Calculations on Bi3O2SCl3 (P4mm) with r2SCAN+rVV10 yield a volume of 22.0 Å³ per atom.
Calculations on LiCaSb (P-62m) with r2SCAN, without spin-orbit coupling yield a mean electron effective mass of 0.34 electron masses.